crystal  symmetry  system  method  theoretical band gap [eV]
BiPTe2Br2  Pm  -  HSE06+D3(BJ)  0.86
RbLiSnCl6  P312  +1.6% biaxial strain in the (0001) plane, other dimensions held  DD-r²SCANH  6.74
Be1 Ca1 H1 P1  P3m1  -  HSE06  1.85
Mo1 N1 Ti1  P4/mmm  -  LDA  0.00
Al1 In2 Mg3 Y6  Immm  -  HSEsol  0.00
Li2 Ra1 S4 Si1  I-42m  -  r2SCAN  3.25
Ag1 In1 S4 Si1  I-4  -  mBEEF  2.35
As1 Hg1 I3 Zn2  Pm  -  HSE06  1.72
Ge3 Mg4 N8 Si1  P1  -  HSEsol  4.53
K5AuI2Br2  Cm  -  DD-RSH-CAM  4.95
Cd4Zn2Al  I4/mmm  -  HSE06  0.00
Hg3 Mg2 Se3 Te2  R3m  +3% biaxial strain in (0001), no Poisson relaxation  B3PW91  0.30